Relaxed structures from a DFT study of these cases:
- P on C's site with added H near the interface of SiO2 on 4H-SiC(11-20)
- P on C's site near the interface of SiO2 on 4H-SiC(11-20)

They can include metastable forms and reference structures, such as a clean host or a free molecule. Learned potentials proposed many of the starting structures, and made any amorphous part.

A periodic cell (C79H5O57PSi106), relaxed in r2SCAN:
248
Lattice="10.6618 0 0 0 10.0772 0 0.455 0.5969 26.1351" pbc="T T T"
C 8.107 2.128 0.509
Si 2.814 0.171 0.605
C 2.831 2.091 0.571
C 4.561 7.092 0.639
C 6.426 9.536 0.622
Si 8.127 0.229 0.709
Si 4.579 5.201 0.695
C 10.061 7.236 0.733
Si 6.353 7.639 0.652
C 1.096 9.528 0.742
Si 1.027 2.65 0.759
Si 6.336 2.742 0.754
C 0.944 4.546 0.761
C 6.346 4.614 0.797
Si 9.931 5.368 0.766
Si 1.186 7.684 0.874
Si 9.031 2.747 2.121
Si 0.139 0.189 2.21
Si 5.46 0.167 2.158
C 5.472 2.055 2.243
Si 3.708 2.685 2.168
C 3.697 4.569 2.219
C 9.039 4.637 2.25
C 7.283 7.125 2.208
Si 3.732 7.729 2.231
Si 9.059 7.788 2.222
C 3.687 9.633 2.177
C 9.028 9.675 2.217
C 0.13 2.073 2.252
Si 1.924 5.179 2.27
Si 7.26 5.241 2.29
C 1.997 7.049 2.355
Si 2.816 0.186 3.729
Si 8.143 0.214 3.746
C 2.808 2.078 3.723
C 8.147 2.107 3.705
Si 6.394 7.751 3.75
C 1.043 9.627 3.747
C 6.373 9.634 3.714
Si 1.027 2.699 3.78
Si 6.366 2.701 3.767
C 1.032 4.58 3.801
C 6.364 4.591 3.796
Si 4.593 5.218 3.762
Si 9.925 5.231 3.788
C 4.627 7.117 3.753
C 9.931 7.133 3.767
Si 1.051 7.738 3.807
Si 0.152 0.188 5.292
Si 5.483 0.187 5.27
C 0.146 2.079 5.311
C 5.482 2.08 5.3
Si 3.703 2.704 5.274
Si 9.035 2.713 5.276
C 3.705 4.594 5.298
C 9.036 4.6 5.313
Si 1.931 5.223 5.321
Si 7.26 5.228 5.318
C 1.94 7.119 5.33
C 7.271 7.124 5.293
Si 3.717 7.744 5.286
Si 9.042 7.754 5.299
C 3.708 9.633 5.269
C 9.033 9.645 5.283
Si 2.822 0.19 6.813
Si 8.151 0.195 6.824
C 2.818 2.085 6.815
C 8.148 2.088 6.821
Si 1.04 2.708 6.847
Si 6.371 2.709 6.838
C 6.374 4.598 6.85
Si 4.599 5.228 6.836
Si 9.93 5.231 6.844
C 4.605 7.122 6.815
C 9.933 7.127 6.833
Si 6.378 7.749 6.826
C 1.044 9.637 6.831
C 6.375 9.638 6.814
C 1.043 4.596 6.855
Si 1.048 7.749 6.852
Si 3.717 7.748 8.344
C 3.714 9.637 8.345
Si 0.156 0.194 8.374
Si 5.489 0.193 8.358
C 0.152 2.088 8.391
C 5.486 2.088 8.378
Si 3.707 2.712 8.357
Si 9.039 2.712 8.368
C 3.715 4.6 8.375
C 9.042 4.6 8.376
Si 1.939 5.229 8.388
Si 7.266 5.232 8.381
C 1.941 7.125 8.383
C 7.266 7.127 8.365
Si 9.041 7.752 8.364
C 9.041 9.641 8.361
C 2.815 2.086 9.878
C 8.153 2.09 9.912
Si 1.045 2.713 9.935
Si 6.376 2.713 9.922
C 1.053 4.599 9.927
C 6.383 4.605 9.925
Si 4.603 5.228 9.921
Si 9.942 5.231 9.904
C 4.604 7.124 9.873
C 9.941 7.125 9.887
Si 1.042 7.752 9.912
Si 6.382 7.754 9.903
C 1.051 9.643 9.908
C 6.383 9.641 9.897
Si 2.822 10.28 9.879
Si 8.163 10.272 9.902
Si 3.654 7.801 11.337
Si 3.692 2.683 11.423
Si 9.054 2.716 11.445
C 3.713 4.559 11.443
C 9.061 4.602 11.44
C 7.32 7.137 11.423
Si 9.085 7.758 11.423
C 9.074 9.644 11.427
C 3.703 9.666 11.405
Si 5.49 10.276 11.43
C 5.486 2.091 11.467
C 10.819 2.098 11.501
Si 1.95 5.226 11.469
Si 7.285 5.241 11.453
C 1.913 7.124 11.455
Si 10.843 10.275 11.462
C 2.774 2.046 12.908
C 8.16 2.076 12.982
Si 6.406 2.723 13.003
C 1.101 4.629 13.037
C 6.428 4.589 13.009
Si 4.604 5.043 13.025
Si 9.972 5.24 12.96
C 9.949 7.123 12.966
Si 1.049 7.756 13.031
Si 6.54 7.833 12.966
C 1.044 9.627 13.004
C 6.451 9.696 12.954
Si 2.821 10.238 13.004
Si 8.204 10.269 12.966
Si 1.065 2.734 13.062
P 4.524 7.185 13.202
Si 9.03 2.735 14.447
H 2.889 7.521 14.376
C 3.815 9.783 14.415
Si 5.493 10.335 14.421
C 5.447 2.125 14.526
Si 3.602 2.536 14.463
C 9.062 4.615 14.485
Si 7.318 5.312 14.492
C 7.35 7.187 14.519
Si 9.099 7.713 14.515
C 9.072 9.57 14.479
Si 10.8 10.214 14.541
C 10.775 2.035 14.607
C 3.726 4.446 14.605
Si 2.005 5.297 14.604
C 1.878 7.181 14.642
H 8.572 9.955 15.378
H 2.931 2.078 15.689
O 5.606 2.756 15.84
O 0.98 4.95 15.823
O 9.789 6.915 15.819
Si 4.142 8.81 15.811
O 6.405 5.132 15.854
Si 10.055 5.289 15.923
O 5.925 9.417 15.864
O 0.697 9.492 15.899
O 8.488 2.328 15.964
O 0.373 2.397 16.031
Si 4.995 4.303 15.983
Si 6.442 7.711 16.033
O 4.855 7.334 16.113
Si 1.548 8.145 16.238
O 2.939 8.803 16.854
Si 9.713 2.784 16.961
O 9.612 4.41 17.227
O 4.344 4.574 17.423
O 7.222 7.536 17.434
O 1.099 7.286 17.551
O 9.697 2.05 18.37
Si 4.466 4.274 18.997
Si 7.106 8.115 18.962
O 5.615 8.76 18.994
Si 1.426 7.665 19.095
O 8.394 9.087 19.13
O 3.96 2.788 19.303
O 2.999 7.964 19.339
O 6.023 4.382 19.408
O 0.439 8.909 19.422
O 3.7 10.38 19.562
O 3.584 5.319 19.833
Si 4.218 8.895 19.814
Si 9.301 2.162 19.932
O 7.742 2.513 20.089
O 1.177 6.406 20.091
Si 9.689 9.29 20.103
Si 3.274 1.677 20.228
O 7.218 7.085 20.189
O 1.679 1.911 20.263
O 9.645 0.741 20.585
Si 6.826 3.71 20.644
O 10.182 3.241 20.745
Si 2.387 5.649 20.872
Si 0.984 2.905 21.337
O 7.716 4.847 21.347
O 9.613 8.418 21.441
O 4.522 8.581 21.37
O 1.803 4.285 21.482
Si 7.165 6.331 21.623
O 5.776 3.207 21.738
O 3.707 1.702 21.783
O 3.006 6.531 22.086
O 5.637 6.332 22.162
Si 4.383 7.331 22.39
Si 4.969 2.172 22.655
O 0.984 2.222 22.816
O 8.082 6.957 22.799
Si 8.932 8.327 22.886
O 5.878 0.901 22.994
O 7.931 9.542 23.198
Si 7.163 0.669 23.942
O 8.059 2.025 23.916
O 4.421 7.904 23.895
O 4.511 2.889 24.015
O 10.04 3.759 24.035
O 10.119 8.267 23.986
Si 0.85 3.104 24.166
O 2.211 4.003 24.333
O 7.597 4.565 24.425
Si 8.64 3.301 24.733
Si 3.635 3.668 25.108
Si 3.971 8.363 25.366
Si 10.309 8.992 25.41
O 6.462 10.508 25.406
O 4.322 5.098 25.509
Si 7.781 5.805 25.488
O 7.465 7.432 25.459
O 0.979 9.963 25.514
O 3.875 10.002 25.462
O 9.159 10.13 25.523
O 0.751 2.45 25.648
H 6.016 2.908 25.725
O 9.391 5.663 25.66
O 2.483 7.752 25.69
H 1.924 5.537 26.024

A periodic cell (C79H5O57PSi106, charge +1, net moment 1 μB), relaxed in r2SCAN:
248
Lattice="10.6618 0 0 0 10.0772 0 0.455 0.5969 26.1351" pbc="T T T"
C 8.107 2.133 0.509
Si 2.813 0.178 0.603
C 2.83 2.098 0.573
C 4.561 7.098 0.64
C 6.426 9.541 0.621
Si 8.127 0.234 0.706
Si 4.578 5.207 0.693
C 10.06 7.242 0.734
Si 6.353 7.645 0.651
C 1.096 9.535 0.742
Si 1.027 2.656 0.759
Si 6.336 2.748 0.751
C 0.943 4.552 0.762
C 6.345 4.619 0.797
Si 9.931 5.374 0.763
Si 1.185 7.691 0.873
Si 9.03 2.753 2.117
Si 0.137 0.196 2.207
Si 5.459 0.173 2.153
C 5.471 2.061 2.244
Si 3.708 2.692 2.166
C 3.696 4.575 2.221
C 9.037 4.643 2.25
C 7.282 7.13 2.209
Si 3.731 7.736 2.229
Si 9.058 7.794 2.22
C 3.687 9.639 2.177
C 9.027 9.681 2.217
C 0.129 2.08 2.253
Si 1.923 5.186 2.268
Si 7.26 5.247 2.287
C 1.996 7.056 2.357
Si 2.814 0.192 3.724
Si 8.142 0.22 3.741
C 2.807 2.084 3.725
C 8.146 2.113 3.706
Si 6.393 7.757 3.747
C 1.042 9.634 3.747
C 6.372 9.64 3.714
Si 1.026 2.706 3.777
Si 6.365 2.707 3.763
C 1.03 4.587 3.802
C 6.362 4.597 3.797
Si 4.591 5.224 3.759
Si 9.924 5.237 3.784
C 4.625 7.123 3.756
C 9.929 7.139 3.769
Si 1.049 7.744 3.804
Si 0.15 0.194 5.286
Si 5.481 0.193 5.264
C 0.144 2.085 5.313
C 5.48 2.086 5.301
Si 3.701 2.71 5.27
Si 9.033 2.719 5.271
C 3.703 4.6 5.302
C 9.034 4.606 5.315
Si 1.929 5.229 5.318
Si 7.258 5.234 5.314
C 1.937 7.125 5.332
C 7.269 7.13 5.295
Si 3.714 7.75 5.282
Si 9.039 7.76 5.295
C 3.706 9.639 5.268
C 9.031 9.651 5.283
Si 2.819 0.197 6.803
Si 8.148 0.201 6.816
C 2.815 2.091 6.818
C 8.145 2.094 6.822
Si 1.037 2.714 6.842
Si 6.369 2.715 6.832
Si 4.597 5.234 6.834
Si 9.927 5.236 6.84
C 4.603 7.128 6.82
C 9.929 7.132 6.836
Si 1.044 7.755 6.846
Si 6.375 7.755 6.821
C 1.042 9.643 6.83
C 6.373 9.643 6.813
C 1.04 4.602 6.858
C 6.37 4.603 6.853
Si 5.487 0.199 8.347
Si 3.711 7.755 8.338
C 3.712 9.644 8.341
Si 0.152 0.2 8.364
C 0.149 2.094 8.392
C 5.483 2.093 8.38
Si 3.705 2.721 8.351
Si 9.036 2.717 8.363
C 3.711 4.607 8.383
C 9.038 4.605 8.379
Si 1.934 5.234 8.386
Si 7.263 5.237 8.377
C 1.937 7.131 8.386
C 7.262 7.131 8.369
Si 9.037 7.757 8.359
C 9.038 9.646 8.36
C 2.811 2.1 9.883
C 8.15 2.094 9.914
Si 1.038 2.721 9.93
Si 6.374 2.717 9.914
C 1.047 4.606 9.933
C 6.378 4.609 9.93
Si 4.6 5.231 9.921
Si 9.934 5.235 9.902
C 4.601 7.127 9.883
C 9.935 7.129 9.891
Si 1.034 7.758 9.904
Si 6.38 7.758 9.898
C 1.048 9.649 9.905
C 6.382 9.644 9.895
Si 2.815 10.295 9.856
Si 8.162 10.277 9.894
Si 3.631 7.819 11.31
Si 3.692 2.689 11.424
Si 9.047 2.721 11.442
C 9.053 4.605 11.447
C 7.311 7.134 11.429
Si 9.084 7.759 11.422
C 9.072 9.646 11.424
C 3.701 9.676 11.382
Si 5.493 10.283 11.413
Si 10.837 10.279 11.449
C 5.481 2.094 11.468
C 10.814 2.1 11.504
C 3.71 4.578 11.467
Si 1.939 5.231 11.47
Si 7.277 5.237 11.453
C 1.905 7.13 11.458
C 2.774 2.033 12.919
C 6.472 9.697 12.942
Si 2.801 10.227 12.947
C 8.151 2.084 12.987
Si 6.392 2.715 13
C 1.097 4.626 13.044
C 6.403 4.595 13.025
Si 9.964 5.238 12.964
C 9.942 7.122 12.972
Si 1.037 7.754 13.026
Si 6.572 7.841 12.97
C 1.036 9.626 13
Si 8.22 10.279 12.96
Si 1.053 2.731 13.062
Si 4.58 5.049 13.062
P 4.526 7.251 13.2
C 3.878 9.615 14.291
H 2.878 7.505 14.368
Si 5.544 10.307 14.408
C 5.426 2.095 14.538
Si 3.593 2.547 14.463
Si 9.025 2.736 14.455
C 9.058 4.614 14.492
Si 7.321 5.3 14.495
C 7.352 7.177 14.525
Si 9.102 7.712 14.525
C 9.069 9.569 14.481
Si 10.793 10.22 14.538
C 10.77 2.037 14.608
C 3.712 4.44 14.635
Si 1.981 5.29 14.616
C 1.873 7.175 14.64
H 8.574 9.96 15.381
H 2.958 1.973 15.669
O 5.61 2.746 15.83
O 0.969 4.951 15.839
O 9.788 6.917 15.829
Si 4.182 8.734 15.81
O 6.405 5.133 15.864
Si 10.043 5.287 15.939
O 5.879 9.372 15.87
O 0.708 9.502 15.889
O 8.485 2.321 15.965
O 0.368 2.4 16.03
Si 4.999 4.292 16.01
O 4.856 7.26 16.112
Si 6.455 7.622 16.062
Si 1.557 8.161 16.236
O 2.962 8.86 16.805
Si 9.707 2.776 16.973
O 9.596 4.403 17.233
O 4.349 4.56 17.44
O 1.138 7.3 17.543
O 7.226 7.491 17.456
O 9.695 2.035 18.372
Si 4.476 4.269 19.024
Si 7.113 8.099 18.987
O 5.625 8.75 18.981
Si 1.444 7.67 19.101
O 8.406 9.065 19.122
O 3.954 2.79 19.317
O 3.016 7.98 19.308
O 6.037 4.372 19.409
O 0.443 8.902 19.414
O 3.729 10.384 19.567
O 3.603 5.333 19.842
Si 4.235 8.895 19.818
Si 9.304 2.151 19.942
O 7.746 2.505 20.093
O 1.197 6.407 20.084
Si 9.695 9.276 20.108
Si 3.279 1.67 20.244
O 7.214 7.077 20.213
O 1.682 1.892 20.269
O 9.645 0.726 20.586
O 10.19 3.232 20.741
Si 6.833 3.702 20.655
Si 2.397 5.645 20.88
Si 0.99 2.895 21.339
O 7.722 4.838 21.359
O 9.617 8.4 21.44
O 4.536 8.564 21.366
O 1.814 4.274 21.469
Si 7.168 6.318 21.649
O 5.769 3.203 21.734
O 3.706 1.695 21.797
O 3.007 6.531 22.092
O 5.638 6.318 22.182
Si 4.388 7.324 22.4
Si 4.972 2.169 22.664
O 0.986 2.221 22.82
O 8.088 6.952 22.814
Si 8.938 8.324 22.891
O 5.884 0.899 22.993
O 7.939 9.542 23.191
Si 7.171 0.668 23.941
O 8.062 2.028 23.915
O 4.423 7.911 23.897
O 4.516 2.892 24.02
O 10.041 3.763 24.033
O 10.128 8.271 23.986
Si 0.85 3.107 24.168
O 2.212 4.004 24.331
O 7.596 4.568 24.425
Si 8.641 3.305 24.73
Si 3.635 3.674 25.107
Si 3.971 8.371 25.367
Si 10.311 8.998 25.41
O 6.464 10.508 25.403
O 4.321 5.104 25.509
Si 7.781 5.81 25.486
O 7.465 7.438 25.46
O 0.98 9.969 25.515
O 3.876 10.009 25.462
O 9.159 10.134 25.521
O 0.749 2.456 25.65
H 6.015 2.909 25.725
O 9.391 5.667 25.66
O 2.484 7.758 25.691
H 1.924 5.543 26.024

A periodic cell (C79H5O57PSi106, charge +4), relaxed in r2SCAN:
248
Lattice="10.6618 0 0 0 10.0772 0 0.455 0.5969 26.1351" pbc="T T T"
C 8.091 2.145 0.498
Si 2.812 0.213 0.579
C 2.814 2.12 0.561
C 4.541 7.111 0.628
Si 6.336 7.639 0.638
C 6.409 9.547 0.591
Si 8.127 0.259 0.697
Si 1.01 2.669 0.729
Si 6.317 2.76 0.722
Si 4.558 5.218 0.665
Si 9.908 5.376 0.742
C 10.041 7.25 0.73
C 1.074 9.557 0.717
C 0.927 4.566 0.75
C 6.328 4.631 0.774
Si 1.161 7.675 0.873
Si 5.452 0.194 2.146
Si 3.688 2.707 2.147
Si 9.009 2.758 2.099
Si 0.118 0.205 2.227
C 0.117 2.088 2.24
C 5.457 2.076 2.232
C 3.683 4.591 2.211
C 9.025 4.65 2.238
C 7.271 7.138 2.203
Si 3.727 7.745 2.214
Si 9.042 7.797 2.22
C 3.672 9.649 2.159
C 9.015 9.689 2.215
Si 1.902 5.194 2.253
Si 7.236 5.251 2.265
C 1.989 7.071 2.357
Si 2.817 0.207 3.725
Si 8.132 0.232 3.747
C 2.8 2.096 3.719
C 8.137 2.121 3.699
Si 6.349 2.719 3.749
Si 4.575 5.235 3.749
C 4.615 7.131 3.748
Si 6.384 7.76 3.745
C 1.039 9.641 3.738
C 6.362 9.646 3.697
Si 1.017 2.716 3.766
C 1.022 4.596 3.796
C 6.353 4.605 3.787
Si 9.908 5.244 3.775
C 9.922 7.144 3.762
Si 1.043 7.749 3.812
Si 0.147 0.207 5.296
Si 5.478 0.202 5.268
C 0.14 2.092 5.308
C 5.475 2.091 5.293
Si 3.695 2.723 5.264
Si 9.025 2.731 5.263
C 3.7 4.608 5.3
C 9.029 4.613 5.31
Si 1.922 5.238 5.316
Si 7.248 5.243 5.307
C 1.935 7.131 5.332
C 7.263 7.136 5.292
Si 3.712 7.757 5.283
Si 9.035 7.763 5.299
C 3.705 9.645 5.261
C 9.029 9.654 5.274
Si 2.821 0.206 6.805
Si 8.149 0.208 6.826
C 2.816 2.099 6.816
C 8.146 2.098 6.818
Si 1.037 2.726 6.84
Si 6.368 2.725 6.823
C 6.369 4.61 6.848
Si 4.593 5.243 6.835
Si 9.923 5.244 6.839
C 4.601 7.135 6.818
C 9.927 7.139 6.834
Si 6.376 7.76 6.827
C 1.043 9.649 6.824
C 6.376 9.647 6.806
C 1.039 4.61 6.857
Si 1.043 7.761 6.852
Si 3.707 2.736 8.349
Si 3.711 7.763 8.338
C 3.715 9.654 8.335
Si 0.154 0.209 8.369
Si 5.49 0.207 8.35
C 0.151 2.1 8.389
C 5.484 2.099 8.37
Si 9.038 2.727 8.36
C 3.711 4.617 8.388
C 9.038 4.612 8.377
Si 1.931 5.243 8.39
Si 7.263 5.245 8.375
C 1.936 7.138 8.388
C 7.262 7.137 8.373
Si 9.038 7.763 8.366
C 9.043 9.65 8.357
Si 2.816 0.242 9.848
C 2.814 2.126 9.886
C 8.153 2.098 9.909
Si 1.036 2.733 9.932
Si 6.379 2.724 9.899
C 1.045 4.614 9.938
C 6.376 4.615 9.927
Si 4.601 5.239 9.929
Si 9.93 5.244 9.906
C 4.609 7.13 9.884
C 9.93 7.136 9.898
Si 1.03 7.765 9.907
Si 6.387 7.767 9.908
C 6.393 9.649 9.892
C 1.055 9.658 9.9
Si 8.172 10.282 9.901
Si 3.615 7.846 11.263
C 3.706 9.693 11.348
C 5.48 2.098 11.442
Si 3.697 2.693 11.439
Si 9.046 2.727 11.441
C 9.046 4.61 11.45
Si 7.272 5.25 11.444
Si 9.088 7.763 11.441
C 9.084 9.65 11.428
Si 5.509 10.286 11.413
C 10.813 2.098 11.502
C 3.714 4.621 11.507
Si 1.929 5.239 11.48
C 1.905 7.135 11.459
C 7.301 7.141 11.452
Si 10.847 10.279 11.454
C 2.778 1.982 12.929
Si 2.823 10.149 12.94
C 8.138 2.103 12.982
Si 6.365 2.718 12.966
C 1.096 4.605 13.05
C 6.355 4.625 13.021
Si 9.969 5.23 12.968
C 9.943 7.113 12.992
Si 1.039 7.744 13.039
Si 6.618 7.87 13.015
C 1.043 9.613 13.005
C 6.51 9.717 12.955
Si 8.241 10.293 12.969
Si 1.046 2.704 13.066
Si 4.532 5.109 13.127
P 4.502 7.522 13.23
C 3.998 9.169 14.116
Si 3.568 2.559 14.449
Si 7.377 5.267 14.407
Si 5.531 10.3 14.408
C 5.371 2.102 14.455
Si 9.025 2.713 14.46
C 9.071 4.586 14.497
H 2.902 7.39 14.454
C 9.067 9.56 14.491
C 10.768 2.015 14.614
Si 1.934 5.276 14.641
C 1.867 7.142 14.644
C 7.36 7.125 14.561
Si 9.105 7.701 14.564
Si 10.796 10.201 14.551
C 3.681 4.459 14.663
H 8.563 9.948 15.388
H 2.982 1.965 15.676
O 5.672 2.783 15.724
O 0.95 4.908 15.866
O 6.377 5.206 15.877
O 9.781 6.891 15.858
Si 4.326 8.808 15.925
O 0.72 9.48 15.886
O 8.474 2.297 15.957
O 0.357 2.376 16.028
Si 4.949 4.24 16.026
Si 10.033 5.265 15.976
O 5.656 9.79 15.99
Si 6.49 6.927 16.187
O 4.923 7.305 16.164
Si 1.61 8.168 16.238
O 2.993 8.934 16.757
Si 9.689 2.736 16.983
O 9.559 4.366 17.241
O 4.384 4.533 17.466
O 1.208 7.28 17.522
O 7.226 7.135 17.576
O 9.68 1.978 18.364
O 5.649 8.631 18.933
Si 7.12 7.949 19.018
Si 4.497 4.227 19.067
Si 1.473 7.631 19.097
O 8.429 8.896 19.06
O 3.95 2.754 19.319
O 3.041 7.958 19.283
O 6.063 4.338 19.421
O 0.452 8.842 19.409
O 3.827 10.342 19.583
Si 4.284 8.831 19.804
Si 9.291 2.072 19.939
O 3.636 5.308 19.863
O 7.743 2.456 20.107
O 1.224 6.36 20.067
Si 9.684 9.179 20.074
Si 3.297 1.609 20.239
O 1.693 1.802 20.259
O 7.184 7.041 20.328
O 9.589 0.627 20.55
O 10.195 3.138 20.736
Si 6.85 3.66 20.674
Si 2.405 5.594 20.883
Si 1.005 2.823 21.315
O 4.589 8.468 21.344
O 1.822 4.209 21.44
O 7.731 4.78 21.414
O 9.593 8.319 21.423
O 5.76 3.169 21.734
Si 7.166 6.249 21.737
O 3.687 1.664 21.805
O 3.007 6.474 22.108
O 5.645 6.241 22.297
Si 4.391 7.263 22.406
Si 4.954 2.143 22.656
O 0.986 2.184 22.819
O 8.102 6.897 22.894
Si 8.94 8.282 22.879
O 5.862 0.867 22.995
O 7.946 9.507 23.2
Si 7.165 0.644 23.902
O 8.052 2.004 23.913
O 4.393 7.914 23.887
O 4.506 2.869 24.022
O 10.028 3.761 24.014
O 10.142 8.274 23.977
Si 0.838 3.101 24.135
O 2.19 4.011 24.323
O 7.572 4.553 24.418
Si 8.628 3.299 24.691
Si 3.621 3.684 25.071
Si 3.951 8.384 25.341
Si 7.767 5.82 25.444
Si 10.286 8.982 25.397
O 6.471 10.49 25.395
O 4.301 5.113 25.492
O 7.457 7.451 25.459
O 0.965 9.992 25.548
O 3.854 10.024 25.451
O 9.17 10.147 25.53
O 0.732 2.461 25.634
O 9.376 5.679 25.638
H 5.996 2.893 25.708
O 2.458 7.785 25.689
H 1.905 5.552 26.007

A periodic cell (C79H5O57PSi106), relaxed in r2SCAN:
248
Lattice="10.6618 0 0 0 10.0772 0 0.455 0.5969 26.1351" pbc="T T T"
C 8.1 2.12 0.514
Si 2.803 0.165 0.613
C 2.82 2.086 0.577
C 6.417 9.525 0.614
Si 8.116 0.218 0.709
Si 4.568 5.196 0.709
C 4.55 7.085 0.652
C 10.05 7.228 0.736
Si 6.341 7.63 0.656
Si 1.016 2.64 0.76
Si 6.326 2.731 0.759
C 0.93 4.537 0.766
C 6.333 4.603 0.804
Si 9.918 5.359 0.773
C 1.086 9.521 0.75
Si 1.176 7.676 0.878
Si 9.017 2.735 2.127
Si 0.123 0.178 2.216
Si 5.445 0.156 2.156
C 5.458 2.044 2.248
Si 3.694 2.675 2.175
C 3.681 4.558 2.228
C 7.269 7.113 2.213
Si 3.717 7.718 2.24
Si 9.045 7.777 2.226
C 3.672 9.622 2.186
C 9.012 9.664 2.221
C 0.115 2.061 2.252
C 9.024 4.626 2.256
Si 1.908 5.168 2.276
Si 7.246 5.229 2.297
C 1.981 7.038 2.361
Si 2.797 0.172 3.737
Si 8.124 0.2 3.75
C 2.79 2.064 3.728
C 8.129 2.092 3.71
C 6.354 9.62 3.717
Si 1.008 2.685 3.783
Si 6.347 2.687 3.773
C 1.013 4.566 3.805
C 6.345 4.576 3.802
Si 4.574 5.203 3.77
Si 9.906 5.217 3.795
C 4.609 7.103 3.761
C 9.912 7.119 3.774
Si 1.032 7.723 3.811
Si 6.376 7.736 3.755
C 1.024 9.613 3.754
Si 0.129 0.172 5.298
Si 5.46 0.17 5.277
C 0.124 2.062 5.313
C 5.459 2.063 5.306
Si 3.68 2.686 5.28
Si 9.012 2.696 5.282
C 3.683 4.576 5.303
C 9.014 4.583 5.319
Si 1.909 5.205 5.327
Si 7.239 5.21 5.326
C 1.918 7.101 5.334
C 7.25 7.107 5.3
Si 3.695 7.727 5.29
Si 9.02 7.737 5.305
C 3.685 9.615 5.28
C 9.009 9.628 5.29
Si 2.794 0.17 6.822
Si 8.123 0.175 6.831
C 2.791 2.063 6.82
C 8.121 2.068 6.827
Si 6.345 2.688 6.847
Si 4.574 5.205 6.84
C 4.582 7.1 6.817
C 9.907 7.107 6.841
Si 6.354 7.729 6.833
C 1.016 9.617 6.839
C 6.347 9.617 6.824
Si 1.012 2.689 6.851
C 1.018 4.577 6.858
C 6.349 4.577 6.857
Si 9.906 5.21 6.851
Si 1.022 7.728 6.854
Si 3.689 7.721 8.338
C 5.456 2.064 8.388
C 10.783 2.068 8.393
Si 3.677 2.688 8.362
Si 9.009 2.692 8.376
C 3.685 4.574 8.374
C 9.016 4.578 8.382
Si 1.907 5.203 8.399
Si 7.242 5.207 8.391
C 1.915 7.102 8.382
C 7.239 7.103 8.374
Si 9.013 7.729 8.372
C 3.681 9.611 8.364
C 9.007 9.619 8.371
Si 5.457 10.246 8.371
Si 10.783 10.253 8.378
C 2.776 2.051 9.879
C 8.118 2.064 9.919
Si 1.009 2.701 9.939
Si 6.342 2.686 9.937
C 1.031 4.583 9.94
C 6.354 4.58 9.93
Si 4.575 5.184 9.919
Si 9.917 5.203 9.916
C 4.579 7.092 9.867
C 9.911 7.1 9.894
Si 1.002 7.727 9.902
Si 6.362 7.726 9.914
C 1.005 9.617 9.917
C 6.343 9.612 9.917
Si 8.123 10.247 9.913
Si 2.773 10.259 9.889
Si 3.583 7.79 11.274
Si 3.663 2.636 11.416
C 3.693 4.488 11.418
C 9.017 4.578 11.443
C 1.874 7.11 11.437
C 7.31 7.103 11.434
Si 9.075 7.728 11.442
C 3.662 9.64 11.443
C 9.011 9.617 11.448
C 5.453 2.051 11.483
C 10.776 2.068 11.495
Si 9.011 2.694 11.455
Si 1.943 5.204 11.523
Si 7.241 5.192 11.477
Si 5.452 10.25 11.456
Si 10.784 10.257 11.464
C 2.739 2.024 12.923
C 8.119 2.051 12.999
Si 6.358 2.662 13.047
C 6.379 4.526 13.03
C 1.01 4.57 13.014
Si 9.93 5.213 12.962
P 4.634 7.035 12.992
C 9.952 7.104 12.998
Si 1.068 7.749 13.033
Si 6.603 7.835 12.989
C 0.989 9.623 13.017
C 6.343 9.677 13.004
Si 2.746 10.237 13.005
Si 8.124 10.254 12.991
Si 1.01 2.716 13.052
Si 4.504 4.915 13.058
H 2.89 5.819 13.127
Si 3.568 2.503 14.49
Si 8.989 2.749 14.455
C 9.035 4.621 14.49
Si 2.046 5.33 14.469
Si 7.28 5.28 14.51
C 9.005 9.549 14.473
C 3.718 9.596 14.523
Si 10.693 10.247 14.516
C 5.394 2.019 14.591
C 10.725 2.046 14.587
C 7.311 7.154 14.558
C 1.988 7.256 14.624
Si 9.068 7.689 14.551
Si 5.481 10.228 14.618
C 3.726 4.36 14.681
Si 3.741 7.807 14.77
H 8.508 9.929 15.374
H 2.893 1.888 15.65
O 1.012 5.029 15.74
O 5.553 2.642 15.912
O 6.416 5.008 15.87
Si 10.09 5.305 15.896
O 9.785 6.93 15.859
O 4.787 7.299 15.942
O 3.077 9.35 15.915
O 6.239 9.463 15.859
O 0.559 9.59 15.92
O 8.478 2.349 15.98
O 0.367 2.418 15.996
Si 5.007 4.211 16.029
Si 6.349 7.819 16.035
Si 1.642 8.407 16.035
Si 9.722 2.808 16.951
O 9.673 4.43 17.215
O 1.553 7.619 17.423
O 4.375 4.575 17.456
O 7.047 7.487 17.461
O 9.701 2.065 18.354
Si 4.558 4.29 19.022
Si 1.714 7.816 19.015
Si 7.21 8.124 18.953
O 8.632 8.912 19.015
O 5.871 9.022 19.143
O 3.302 8.049 19.211
O 4.008 2.829 19.347
O 6.123 4.351 19.395
O 0.657 8.973 19.431
O 3.756 10.439 19.625
Si 9.326 2.134 19.921
O 3.743 5.355 19.896
O 1.389 6.503 19.911
Si 4.421 9.014 19.853
O 7.772 2.465 20.149
Si 9.848 9.247 20.053
O 7.248 7.086 20.183
Si 3.308 1.734 20.268
O 1.714 1.97 20.257
O 9.691 0.697 20.52
O 10.186 3.236 20.727
Si 6.881 3.696 20.668
Si 2.474 5.706 20.826
Si 1.001 2.971 21.309
O 1.78 4.381 21.411
O 7.757 4.85 21.363
O 9.728 8.408 21.416
O 4.606 8.631 21.411
Si 7.202 6.338 21.617
O 3.709 1.762 21.831
O 5.806 3.23 21.758
O 3.038 6.598 22.06
O 5.678 6.35 22.176
Si 4.431 7.361 22.396
Si 5 2.196 22.679
O 1.005 2.29 22.788
O 8.133 6.981 22.77
Si 8.993 8.344 22.843
O 5.902 0.911 22.988
O 7.987 9.564 23.146
Si 7.194 0.658 23.926
O 8.078 2.024 23.921
O 4.437 7.902 23.913
O 4.543 2.9 24.045
O 10.04 3.775 24.044
O 10.146 8.276 23.979
Si 0.855 3.129 24.16
O 2.224 4.016 24.332
O 7.589 4.561 24.43
Si 8.642 3.303 24.739
Si 3.637 3.67 25.119
Si 3.968 8.358 25.377
Si 10.306 8.986 25.411
O 6.474 10.478 25.383
O 4.314 5.101 25.522
Si 7.766 5.799 25.495
O 7.447 7.423 25.46
O 0.971 9.961 25.524
O 3.873 9.997 25.474
O 9.15 10.119 25.523
O 0.756 2.451 25.632
H 6.012 2.887 25.732
O 9.376 5.658 25.67
O 2.477 7.75 25.694
H 1.911 5.53 26.03
